- H adatom on the Mo(321) surface with an initial NH areal density of 12.6 nm⁻², in-plane cell area 1.11 nm²: rev-vdW-DF2 shortest interfacial H–Mo bond, adsorbate H to surface Mo 1.85 angstrom